HSE06 hybrid DFT gives tetragonal Sc5SiS4(1 1 0) [I4/m] (film 11.6 angstroms in thickness) a vacuum work function of 2.5 eV.

OFR2 predicts that a 2D slab of monoclinic Nb3WSe8 [Cm] (number of layers: 2) has a vacuum work function of 5.5 eV.

DFT (PBEsol) predicts that tetragonal MnFe7(1 0 0) [I4/mmm] (film 7.9 angstroms in thickness) has a vacuum work function of 5.0 eV.

DFT (PBEsol) predicts that tetragonal HfTa4C5(0 0 1) [I4/mmm] (film 11.2 angstroms in thickness) has a vacuum work function of 3.7 eV.

r2SCAN meta-GGA predicts that a (11-20) slab of AuSnAs (approximately 8 Å thick, indexed in the ordered unit cell, with Ag on the outermost Au sites) has a vacuum work function of 4.4 eV.

r2SCAN+SOC gives the (100) surface of Sr2PtI [P21/m] (12.3 Å film) a vacuum work function of 2.2 eV.

HSE06 hybrid DFT gives cubic MgTaRuIr(1 1 0) [F-43m] (film 6.6 angstroms in thickness) (remark: doubtful) a vacuum work function of 4.4 eV.

HISS predicts that a (001) slab of GeO2 (approx. thickness 10 Å, Te instead of the outermost O) (remark: doubtful: this k-mesh is coarse for a metal) has a vacuum work function of 5.8 eV.